Within PBE+D3(BJ), ZrMoS<sub>4</sub> (No. 187) (+1.5% uniaxial strain along [11-20]) is found to have a strain-induced change in total energy of 1.613 meV per atom and a tension-positive uniaxial stress of 1.929 GPa. RbCdCl<sub>3</sub> (No. 186) (on the lattice of RbCdBr3) was studied in DFT-LDA (remark: doubtful: the cells may differ in a second way, such as a distortion that only some of them made, so their differences needn't come from the stated change), where its calculated minimum direct energy gap equals 3.327 eV. Within r²SCAN, Ga<sub>2</sub>AlP<sub>2</sub>Sb (No. 156) is found to have an elastic Debye temperature θ<sub>D</sub> of 383.5 K. Li<sub>8</sub>FeZnGe<sub>3</sub> (No. 161) was studied in GGA-PBE, where its calculated band gap on the k-point mesh, which may exceed the true gap (0 if below 0.1 eV) equals 0.00 eV. Within DFT-LDA, CsKTe (No. 216) (on the lattice of CsKSe) is found to have a calculated E<sub>g</sub> of 2.03 eV. WMoO<sub>6</sub> (No. 99) (-0.8% uniaxial strain along [100]) was studied in GGA-PBE, where its volume per atom equals 14.5 A^3/atom. Within r²SCAN, Cd3ZnTe4 (Cm) is found to have a harmonic average of the effective mass of holes over crystal directions of 0.258 m₀. Zn<sub>2</sub>PBr (No. 160) (+2% biaxial strain in the (0001) plane, other dimensions held) was studied in PBE+D3(BJ) (remark: without LO-TO splitting), where its highest-frequency Γ mode without LO–TO splitting equals 351 cm-1. A sheet of BiSb3Se6 was studied in GGA-PBEsol (remark: doubtful: the cells may differ in a second way, such as a distortion that only some of them made, so their differences needn't come from the stated change), where its electron affinity equals 4.07 eV. Within GGA-PBEsol, ZrN (No. 194) (-3% uniaxial strain along [1-100]) is found to have a density of states within about 0.2 eV of the Fermi energy of 0.284 states/eV per atom. NiAs-type SnCu (P63/mmc) (-4.5% uniaxial strain along [0001], other dimensions held) was studied in DFT-LDA, where its density of states within about 0.2 eV of the Fermi energy equals 0.288 states/eV per atom, its Fermi-surface average of v<sub>F</sub> equals 12.30 10⁵ m/s and its tension-positive uniaxial stress equals -11.27 GPa. Within r²SCAN, Bi2ScAlO6 (P4/mmm) (at 4 GPa) (remark: doubtful) is found to have a harmonic average of the effective mass of holes over crystal directions of 1.414 m₀.